Calculated properties

cubic Ta (space group Im$\bar{3}$m), Nb randomly substituted for Ta, 25.0 defects per 100 lattice sites
functional: GGA-PBEsol
minimum Nb–Nb nearest-neighbor distance: 2.79 angstrom
shortest Nb–Ta distance: 2.80 angstrom
minimum Ta–Ta nearest-neighbor distance: 2.79 angstrom

orthorhombic TiSi$_2$ (space group Cmcm), unsupported 0.8-nm-thick nanosheet with (110) faces, made, 14 atomic planes, both surfaces truncated at the Si plane 0.40 Å above the next Si plane, current in the [001] direction at 300 K
functional: r2SCAN meta-GGA
remark: not checked against measurements
ballistic conductance per unit width G/W: 4.75 G₀/nm
conductance per unit cross-section in the ballistic limit: 0.462 ×10¹⁵ S/m²
ratio of ballistic conductance per cross-sectional area to that of the bulk: 1.23
fraction of bulk conductivity at the same constant scattering time: 0.724

monoclinic InGaZnO$_4$ (space group P2/m), Rh-for-Ga substitution (Rh$_\text{Ga}$), Ga and Zn ordered in rows, charge 0, spin 1, about Cs symmetry, nucleus: In with 6 O at 2.16 to 2.24 Å, 3.67 Å from the atom with the most spin
functional: DD-PBE0 on HSE06 geometries
quadrupolar coupling constant C$_Q$ of ¹¹⁵In: 196 MHz
Voronoi spin population of the atom: 0.000 electrons

otherwise H-covered 4H-SiC(000-1) with bilayer steps, reaction H(g) + CH3* → CH4(g) (abstraction by a radical) at a surface Si atom at a step's edge, a neighbouring Si bears H, 2.62 nm² cell
functional: HSE06-D3(BJ)//r²SCAN+rVV10
remark: not checked against measurements
precursor-state adsorption energy before reaction (negative = bound): -0.05 eV
ΔE$_{rxn}$ from the separated reactants to the adsorbed products, prior to desorption: -1.16 eV
product desorption energy: 0.17 eV

As on Ga's site near the interface of pseudomorphic In0.5Ga0.5As on InP(001), 5.2 Å into the In0.5Ga0.5As from interface 1, at a site bonded to 4 As
functional: TASK
remark: one site in one model; shallow levels aren't counted
equilibrium charge state with E$_F$ = E$_{VBM}$ of In$_{0.5}$Ga$_{0.5}$As: 2 e
stable charge state at the CBM of In$_{0.5}$Ga$_{0.5}$As: 0.00 e

the reaction Pt(CH3)(cod)* → Pt(CH3)* + cod* on Pt(111), cod: 1,5-cyclooctadiene
functional: harmonic transition-state theory on r²SCAN+rVV10//rev-vdW-DF2
remark: the same calculation in rev-vdW-DF2 missed its lab check on barriers
log10(k$_f$/s⁻¹) at 200 °C: 8.1
log10(k$_f$/s⁻¹) at 300 °C: 9.0
log10(k$_f$/s⁻¹) at 400 °C: 9.7
log10 of the reverse rate constant in s⁻¹ at 300 °C, per site at unit coverages: 7.1

wurtzite GaN, Li-In pair (Li$_\text{Ga}$–In$_\text{Ga}$), charge -1, spin 1/2, about Cs symmetry, nucleus: N with 4 Ga at 1.95 to 1.96 Å, 2.98 Å from the atom with the most spin, mean of 2 alike
functional: DD-PBE0 on HSE06 geometries
¹⁴N isotropic hyperfine coupling constant: 3.67 MHz
¹⁴N dipolar HFCC A$_{dip}$ (A∥ = A$_{iso}$ + 2A_dip): 2.64 MHz
¹⁴N quadrupole coupling constant e²qQ/h: 0.23 MHz
Voronoi spin population of the atom: 0.046 electrons

initially bare Al(100), after adsorbing 18.9 S per nm², 1.27 nm² cell
functional: r²SCAN+rVV10
remark: a rebuilt layer, which a real surface needn't reach; from a provisional projection
initial (pre-modification) average ICOHP of the surviving Al–Al back bonds of a lifted surface Al that gains 4 S from the added atoms: -2.58 eV
average ICOHP of the intact back bonds to Al after modification, for a lifted surface Al atom bonded to 4 added S: -0.39 eV

(10$\bar{1}$4) twin grain boundary in WC-structured TaN
functional: PBEsol + Landauer transport
remark: the same calculation in r2SCAN missed its lab check on pure metals' clean boundaries; a lower structure may exist; sensitive to the cell, as the crystal has few channels
specific resistance: 230 fΩ m²
mean electron reflection probability: 88.4 %
specific Landauer conductance (per unit area): 0.003844 ×10¹⁵ S/m²

a bilayer of HfSSe (Se-Hf-S from the bottom) on SnS2 in AbC AbC stacking, sites lettered from the bottom, anions in capitals, strained to a common lattice
functional: rev-vdW-DF2 with spin-orbit coupling
remark: not checked against measurements
VBM at Γ relative to the vacuum level above: -5.789 eV
VBM weight on layer 1 from the bottom: 0.00 %
VBM weight on layer 2 from the bottom: 100 %
conduction band minimum at M relative to the top vacuum level: -5.408 eV
layer-resolved CBM weight (layer 1, numbered bottom to top): 66 %
layer-resolved CBM weight (layer 2, numbered bottom to top): 34 %

reaction Ir(C2H4)2(acac)* → Ir(CH3C(O)CHC(CH2)O)(C2H4)2* + H* on Ir(100), acac: acetylacetonate
functional: RPBE//rev-vdW-DF2
remark: it probably has a faster way to split
activation energy from the adsorbed reactant: 0.74 eV
transition-state level on the energy profile, with the gas-phase reactant as zero: 0.07 eV

amorphous In-Ga-Zn-O (In:Ga:Zn = 4:2:3), In atom (bonded to 5 O; 3.53 Å from the defect) at an O vacancy holding one H (charge -1; as H on metal; the missing O was bonded to 1 In, 1 Ga and 1 Zn; nearest metals Ga at 1.8 Å, Zn at 2.5 Å, In at 2.6 Å, Zn at 3.0 Å and In at 3.5 Å)
functional: HSE06 on r²SCAN geometries
remark: such values missed their lab check, which had only other elements; a learned potential made the glass; it may ionize in a larger cell; metals trap two of the electrons, and in HSE06 such forms are almost never as stable as charge +1
¹¹⁵In nuclear quadrupole coupling constant (C_Q): -192 MHz

bond cleavage in HCHO* yielding HCO* and H* on the (111) facet of Rh after preadsorption of 1.9 C5H4Et per nm², surface cell area 1.57 nm²
functional: optB88-vdW//rev-vdW-DF2
remark: not checked against measurements
energy of reaction with all species adsorbed separately: -0.55 eV

vacancy-compensated Tb-doped Hf$_{0.5}$Zr$_{0.5}$O$_2$ (monoclinic, P21/c) with 12.5% Tb on cation sites and 3.12% vacancies on O sites, relaxed lattice parameters and positions (zero stress), one Hf$_{14}$Zr$_{14}$Tb$_4$O$_{62}$ SQS, no configurational averaging
functional: GGA-PBEsol
remark: not checked against measurements
energy relative to the polar o-phase (Pca2_1): -27.3 meV per formula unit

InAs (space group F-43m), under a constant hydrostatic pressure of 8 GPa, in tension along [100], other stresses relaxed, stress and strain counted from the hydrostatic state
functional: r2SCAN meta-GGA
remark: not checked against measurements; an upper bound; only a few wavevectors were tested
σ$_{true}$ at first loss of stability (elastic instability): 12.4 GPa
relative elongation ΔL/L$_0$ at the first loss of stability: 17.5 %

bare (111)-oriented Cu, band of the skeletal bend at C bonded to Mo and O (mixed with the skeletal bend at Mo bonded to five C and four Cu; the highest in wavenumber of 3 such; 3 modes per cell) at the reacting site after the step Mo(CO)6 → Mo(CO)5* + CO*, cell area 0.9 nm²
functional: rev-vdW-DF2
remark: not checked against measurements; the product may have lower forms
surface-normal component of the infrared intensity per cell: 50 km/mol

α-quartz SiO2 (space group P3221), C on O's site next to P on Si's site, net spin 2 μB at charge +1 and 1 μB at charge 0
functional: DD-r²SCAN
(+1/0) CTL above the VBM: 5.08 eV
donor ionization energy (+1/0): 5.50 eV

H elimination from adsorbed SiH$_3$Cl to adsorbed SiH$_2$Cl on Si-terminated IrSi(011) (lattice axes b < a < c) carrying 7.6 preadsorbed Si/nm², surface cell area 1.57 nm²
functional: RPBE//rev-vdW-DF2
remark: not checked against measurements
energy of reaction with all species adsorbed separately: -1.03 eV

Sc at a Σ17(530)[001] STGB of bcc Mo, A = 0.87 nm² per solute
functional: r2SCAN meta-GGA
remark: not checked against measurements
E$_{seg}$^FS (substitutional site in bulk Mo → as-cleaved surface site, negative = bound): -0.96 eV

reaction Hf(CH3O)(MeCp)2* → Hf(MeCp)2* + CH3O* on Hf/N-terminated HfN(100)
functional: optB88-vdW//rev-vdW-DF2
remark: the same calculation in rev-vdW-DF2 missed its lab check
activation energy from the adsorbed reactant: 1.04 eV

tetragonal InAlP$_2$ (space group P$\bar{4}$m2), Ru-for-Al substitution (Ru$_\text{Al}$)
functional: DD-RSH-CAM
nearest-neighbor Ru-P distance (charge state +1): 2.27 angstrom
Δr(Ru) from the lattice site, q = +1: 0.00 angstrom
nearest-neighbor Ru-P distance (charge state 0): 2.30 angstrom
Δr(Ru) from the lattice site, q = 0: 0.13 angstrom
nearest-neighbor Ru-P distance (charge state -1): 2.34 angstrom
Δr(Ru) from the lattice site, q = -1: 0.01 angstrom

surface reaction CHCCHCC(ads) → CCCHCC(ads) + H(ads) on Al/Co-terminated CoAl(110) initially covered with AlCl at 5.5 per nm², surface cell area 0.91 nm²
functional: optB88-vdW//rev-vdW-DF2
remark: not checked against measurements; an adsorbed state may be short-lived
energy of reaction with all species adsorbed separately: -0.09 eV

amorphous In-Ga-Zn-O (In:Ga:Zn = 2:1:2), O atom (bonded to 2 In and 1 Ga; to 2 In, 1 Ga and 1 Zn without the defect; 3.07 Å from the defect) at interstitial H (charge -1; as H on metal; nearest metals Zn at 1.7 Å, Zn at 1.7 Å, In at 3.2 Å, In at 3.2 Å and Zn at 3.5 Å)
functional: LAK on r²SCAN geometries
remark: such values missed their lab check; a learned potential made the glass; usually not the lowest form at this charge
¹⁷O NMR quadrupolar coupling parameter C_Q: 2.19 MHz

amorphous Ta72Al18C10, melt-quenched
functional: GGA-PBEsol
remark: a learned potential made the glass
d$_{min}$(C–C): 2.93 angstrom
shortest C–Al distance: 2.01 angstrom
shortest C–Ta distance: 2.06 angstrom
d$_{min}$(Al–Al): 2.48 angstrom
shortest Al–Ta distance: 2.53 angstrom
d$_{min}$(Ta–Ta): 2.50 angstrom